DFT results

Q: What does r²SCAN+rVV10 give for tricarbonyl(trimethylenemethane)ruthenium adsorbed on a full inhibitor layer of butylphosphonic acid (bound by BuPO3H2 + OH* → PC4H10O3* + H2O; 0.7 per nm²) on methylated amorphous SiO₂ as a model for SiOCH, with 2.8 Si–CH₃ nm⁻² and 1.4 OH nm⁻² (1.45 nm² cell) (remark: not checked against measurements; one patch of a glass that a learned potential made; the slab may have a lower form)?
A: The molecular E_ads, negative for exothermic adsorption is -0.60 eV.